Calculated properties

| Formula | Case | Functional | Remark | Hf 4f7/2 core ionization energy (relative to the vacuum level of the surface with no adsorbate, calibrated using one experimental peak) [eV] |
|---|---|---|---|---|
| hydroxyl-covered monoclinic HfO2(-111) with OH densities of 2.3 nm⁻² (terminal) and 2.3 nm⁻² (bridging) | surface Hf atom (bonded to 6 O, and to O of the adsorbate; 1.6 Å below the adsorbate-free surface's top heavy atom) beside the adsorbed product of the step O-H* + Ir(acac)3 → O-Ir(acac)2* + Hacac, coverage = 0.76/nm2 | r²SCAN ΔSCF on r²SCAN+rVV10 geometries | its lab check passed, but had no case like this; its calibration, in a metal, may not carry over; the product may have lower forms; less sure for a transition metal in a compound | 21.45 |